Computed values

Formula  Space group  System  Theory  Remark  Density of states at the Fermi level [states/(eV atom)]
trigonal Pd2Al3  P-3m1, trigonal  free-standing wire, 0.49 nm across and running along [2-1-10],, 5 atoms per unit cell, composition Al3Pd2  DFT (r2SCAN)  partly reconstructed from the ideal cut  0.334